According to PBEsol on HSE06 geometries, Ca on Hf's site next to Ta on Hf's site in monoclinic HfO2 (P21/c) (charge -2, spin 1/2, about C1 symmetry, nucleus: O with 3 Hf at 2.09 to 2.29 Å and 1 Ta at 2.26 Å, 2.26 Å from the atom with the most spin) has an a_iso(¹⁷O) of 0.78 MHz, a ¹⁷O dipolar hyperfine coupling T (A∥ = a_iso + 2T) of -3.74 MHz, a ¹⁷O quadrupole coupling constant of -1.17 MHz and a spin density integrated over the atom's Voronoi cell of 0.043 electrons.